DFT results

Calculations on Hf2TaMoSi2 in Pmc21 with DFT (r2SCAN) yield a theoretical band gap of 0.0 eV.
With SevenNet-l3i5 (machine-learned potential), we obtain for a substitutional Sn impurity at the Sb site in tetragonal LiMnSb in No. 129 (1-in-8 replacement) a substitutional energy of 0.7 eV.
With DFT (r2SCAN), we obtain for a neutral Ir vacancy (14-fold site) in tetragonal Ir$_3$RhIn$_4$ in No. 139 (32-atom supercell, elemental reference states) a ΔE$_f$ of -0.3 eV.
With PET-OMat-S (machine-learned potential), we obtain for orthorhombic YAgTiS$_4$ in No. 74 a volume of 22 Å³ per atom.
With r2SCAN+D3(BJ), we obtain for Rh substituting for Ti in 1T-TiS2 in P-3m1 (1 in 9) a substitutional energy of 3.5 eV.
With r2SCAN0, we obtain for a substitutional Ag impurity at the Hg site (site 2 of 2) in trigonal MgHgZnS$_3$ in No. 156 (1-in-6 replacement) (remark: doubtful) a total magnetic moment per cell of 0.000 Bohr magnetons and a maximum atom-resolved spin moment of 0.000 Bohr magnetons.
Calculations on a substitutional In impurity at the B site in tetragonal magnesium boron nitride in No. 123 (1-in-8 replacement) with DFT (PBEsol) yield a substitutional energy of 4.8 eV.
Calculations on ScZrRh2 in Fm-3m with r2SCAN+D3(BJ)-ATM+SOC yield an average DOS within approximately ±0.4 eV of the Fermi level of 0.718 states/eV per atom.
Calculations on MgBe2Se3 in Cc with hybrid DFT (HSE06) yield a lattice parameter along the a axis of 6.611 angstrom, a b of 11.57 angstrom, a c of 6.548 angstrom, a density of 3.903 g cm⁻³, a mean nearest-neighbour distance of 2.281 angstrom and a conventional unit cell angle β of 108.4 degrees.
With DFT (r2SCAN), we obtain for a substitutional I impurity at the Br site (site 1 of 2) in rhombohedral Ag$_2$SnGeBr$_6$ in No. 146 (1-in-18 replacement) a substitutional energy of 0.4 eV.
Calculations on monoclinic Ti$_3$NiPt$_3$Bi$_4$ in No. 8 with DFT (PBEsol) yield an enthalpy of mixing ΔH$_{mix}$ from the I$\bar{4}$2m end members Ti$_3$Pt$_4$Bi$_4$ and Ti$_3$Ni$_4$Bi$_4$ of 5.989 meV per atom.
With mTASK, we obtain for the (101) surface of Y2RhAl4Ge2 in I4/mmm (8.1 Å film) an average DOS within approximately ±0.2 eV of the Fermi level of 0.441 states/eV per atom.
With hybrid DFT (HSE06), we obtain for the (010) surface of Sr2Sc2O5 in C2/m (6.2 Å film) a mean nearest-neighbour distance of 2.061 angstrom, a geometric slab thickness excluding atomic radii of 4.185 angstrom and a min. internuclear distance of 1.891 angstrom.
Calculations on neutral antisite Zr on the Hf sublattice (site 2 of 2) in trigonal Hf$_3$Zr$_2$S$_8$Te$_2$ in No. 164 (45-atom supercell, elemental reference states) with OFR2 (remark: doubtful: it includes the strain energy of another functional's geometry) yield a ΔE$_f$ of 0.0 eV.
With DFT (PBEsol), we obtain for trigonal Ru$_5$Co$_7$ in No. 156 an average DOS within approximately ±0.4 eV of the Fermi level of 1.117 states/eV per atom, a spin polarisation in the vicinity of the Fermi level of -15.59 %, an arithmetic mean of the Voigt and Reuss shear moduli of 137.5 GPa, a polycrystalline Young's modulus (Hill) of 352.4 GPa, a second-order elastic constant C$_{11}$ of 471.8 GPa and a second-order elastic constant C$_{12}$ of 191.6 GPa.
With hybrid DFT (HSE06), we obtain for a (100) slab of tetragonal YRh$_2$B$_2$C in No. 139 (9.4 Å thin film) a vacuum work function of 4.2 eV.